1. AlAu2Cd in Cm: PBEsol volume 17.4 Å³ per atom
2. ordered Sn0.25Ge0.75 in P3m1: LDA volume 25.0 Å³ per atom
3. MgGe2O5 in Cmcm: MACE-MPA-0 (machine-learned potential) volume 11.1 Å³ per atom
4. BaCaMgTe3 in Cmcm, -3% biaxial strain in the (100) plane: vdW-DF3-opt2 volume 32.4 Å³ per atom